Simulation summary

optB88-vdW//rev-vdW-DF2 run on reaction Al(CH3CH(CH2)CH3)2(hfac)* → Al(CH3CH(CH2)CH3)2* + hfac* on Al/Cu-terminated η2-CuAl(001) (axes b < c < a), hfac: hexafluoroacetylacetonate (remark: the same calculation in rev-vdW-DF2 missed its lab check; only an estimate, as no saddle converged) finished: Ea from the adsorbed reactant = 1.37 eV, ETS relative to the gas-phase reactant = -2.01 eV
r2SCAN+rVV10//rev-vdW-DF2 run on H₂O₂* → 2 OH* on O-precovered Rh(111) (11.9 O/nm²), 1.01 nm² cell (remark: the same calculation in rev-vdW-DF2 missed its lab check on clean surfaces' barriers; the energy of spin polarization is rev-vdW-DF2's; the slab's lower magnetic state isn't used) finished: Ea from the adsorbed reactant = 0.60 eV, ETS − E(separately adsorbed products) = 1.99 eV
rev-vdW-DF2 run on reaction Al(Me-amd)(C2H5)2* → Al(Me-amd)(C2H5)* + C2H5* on Al-terminated Ni2Al3(10-11), Me-amd: N,N'-dimethylacetamidinate (remark: this method missed its lab check; further bonds break past the saddle) finished: Ea from the adsorbed reactant = 0.69 eV, ETS relative to the gas-phase reactant = -1.61 eV
RPBE//rev-vdW-DF2 run on reaction Ru(chd)(CO)3* → Ru(chd)(CO)2* + CO* on Ru(10-15), chd: 1,3-cyclohexadiene (remark: the barrier may be far too high, as the path may not begin at the reactant's lowest pose; it probably has a faster way to split) finished: Ea from the adsorbed reactant = 0.61 eV